First-principles data

Formula & Symmetry & Case & Functional & Remark & Shortest interatomic distance from As in the bulk crystal (charge state +1) [angstrom] & net charge on the arsenic atom from Löwdin population analysis, for the bulk defect with total charge +1 [e] & Hirshfeld magnetic moment of As in the bulk in charge state +1 [Bohr magnetons] \\
\hline
cubic gallium phosphide (GaP) & F-43m & As_Ga at the P-core Lomer edge dislocation, Burgers vector 1/2⟨110⟩, line along ⟨110⟩, glide plane (001), core structure: 5/7 ring, one defect per 15.4 Å of line & r2SCAN & the crystal between the cell's cores is strongly sheared & 2.44 & 0.32 & 0.10 \\